DFT results

MACE-MPA-0 (machine-learned potential) predicts that rhombohedral tristrontium dibismuthide (Sr3Bi2) (space group R-3c) has a volume of 46.4 Å³/atom. r²SCAN+D3(BJ) predicts that 1T-TaTe2 (space group P-3m1) has a formation energy of -0.38 eV/atom. HSE06 gives orthorhombic Cu1 Lu1 O3 (space group Pbcm) a calculated smallest direct gap of 2.615 eV and a median energy of the optical transitions of 4.871 eV. GAM gives orthorhombic B1 Ga2 N3 (space group Imm2) (7.5 GPa) a mean electron effective mass of 0.29 m_e. r²SCAN+rVV10 gives GeMnSe4 (space group C2/m) a density of states within about 0.2 eV of the Fermi level of 0.219 states/eV per atom, a spin polarisation near the Fermi level of 18.15 %, a shear modulus (Hill average) of 19.17 GPa, a Young's modulus (Hill average) of 48.94 GPa, a largest spin moment on one atom of 3.259 μB and a Poisson's ratio (Hill average) of 0.276. MS1 gives tetragonal Al1 Cu1 Y2 (space group P4/mmm) a formation energy of -0.35 eV/atom. HSE12s predicts that orthorhombic C2 Pt1 Tb1 (space group Amm2) (uniaxial strain ε = +1% along [100]) has a net magnetic moment of 1.54 μB/atom. r²SCAN predicts that monoclinic Ba2 Ge1 Se4 (space group P2_1/m) has a mean electron effective mass of 0.43 m_e. HSE06 predicts that monoclinic Co3 Fe1 Mn1 Ni2 Pt1 (space group P2/m) has a net magnetic moment of 1.77 μB/atom. rev-vdW-DF2 predicts that trigonal Au1 Ga1 S1 Se1 (space group P3m1) (using the InGaSSe cell parameters) has a mean distance to the nearest neighbour of 2.473 Å and a mean distance from the Au site to its 4 nearest neighbours of 2.507 Å. r²SCAN predicts that rhombohedral Co4 Ga2 Mn1 V1 (space group R-3m) has a lattice constant a of 4.037 Å, a lattice constant c of 39.87 Å, a density of 8.519 g/cm³, a mean distance to the nearest neighbour of 2.439 Å, a shortest distance from V to its first shell of neighbours of 2.408 Å and a longest distance from V to its first shell of neighbours of 2.510 Å. HSE06 gives orthorhombic Bi2 O5 Sn1 (space group Cmc2_1) a calculated smallest direct gap of 3.217 eV and a median energy of the optical transitions of 7.824 eV. MEAM (force field) gives cubic triiron aluminide (Fe3Al) (space group Fm-3m) (uniaxial strain ε = +1.5% along [110]) an energy relative to the unstrained cell of 1.814 meV/atom and a uniaxial stress, positive in tension of 3.251 GPa. SevenNet-l3i5 (machine-learned potential) gives orthorhombic ordered Sc4As0.5P0.5Bi3 (space group Immm) ((100)-plane biaxial strain: -0.5%) an energy relative to the unstrained cell of 0.360 meV/atom and a mean in-plane stress, positive in tension of -0.454 GPa. LDA+SOC predicts that tetragonal Al1 Ni1 Sn1 (space group I4mm) has a density of states within about 0.2 eV of the Fermi level of 0.524 states/eV per atom. PBEsol predicts that trigonal La1 P2 Pt2 Sr1 (space group P-3m1) ((0001)-plane biaxial strain: -2%) has a volume of 20.6 Å³/atom.